Hf(OH)4(H2O)2(aq) + H⁺ + HSO4⁻ = Hf(SO4)(OH)2(H2O)3(aq) + H2O, ligand, in any protonation state: sulfate | PBE0-D3(BJ)/SMD//B3LYP-D4 with no outer waters and a literature proton hydration energy (remark: not checked against measurements, and ωB97M-V/SMD's mean absolute error on binding constants is 8.1 log units) | log10 of the equilibrium constant at 25 °C 12.3